{"formula": "MgInAlSnSb₄", "sg": "I4̄", "case": "wavelength: 850, thickness: 1000, diameter: 20, bias: 1, gap: HSE06, bands: hse06", "xc": "a photodiode's simulation (drift-diffusion, with HSE06's gap and carriers and r²SCAN's spectrum)", "bandwidth (BW) as a photodiode [GHz]": 41.91, "QE at 850 nm [%]": 98, "η × f_3dB [GHz]": 41.00, "photocurrent density at saturation [A/cm²]": 4006.0}
{"formula": "HgZn₂Te₃", "sg": "Imm2", "case": "wavelength: 670, thickness: 2500, diameter: 30, bias: 5, gap: HSE06, bands: hse06", "xc": "a photodiode's simulation (drift-diffusion, with HSE06's gap and carriers and r²SCAN's spectrum)", "bandwidth (BW) as a photodiode [GHz]": 14.77, "QE at 670 nm [%]": 100, "η × f_3dB [GHz]": 14.77, "photocurrent density at saturation [A/cm²]": 1312.0}